Simulation summary

H2 Hf1 Se1 (No. 160) by PET-OMAD-S (machine-learned potential) → bulk modulus 124 GPa
Hf1 Lu2 Mg1 O6 (No. 148) by MACE-MPA-0 (machine-learned potential) → bulk modulus 112 GPa
Fe3 P2 Ti2 (No. 160) by DFT-PBEsol → bulk modulus 233 GPa
BaSrMgMoO6 (F-43m) by PET-MAD-S 1.6 (machine-learned potential) → bulk modulus 132 GPa
Ag1 Cu1 Hf1 In1 (No. 216) by DFT-PBEsol → bulk modulus 130 GPa
Ni2 Sn1 (No. 227) by DFT (LDA) → bulk modulus 168 GPa
Ni3 W1 (No. 223) by hybrid DFT (HSE06) → bulk modulus 271 GPa
Ga1 Ru1 Zn1 (No. 63) by MACE-MPA-0 (machine-learned potential) → bulk modulus 110 GPa
Bi1 O1 Se1 (No. 139) by DFT-PBEsol → bulk modulus 78 GPa
Ga4Al2PSb5 (P3m1) by DFT-PBEsol → bulk modulus 56 GPa
Ga2 In2 S5 Se1 (No. 5) by MACE-MPA-0 (machine-learned potential) → bulk modulus 74 GPa
Ru1 Y3 Zn2 (No. 123) by SevenNet-0 (machine-learned potential) → bulk modulus 75 GPa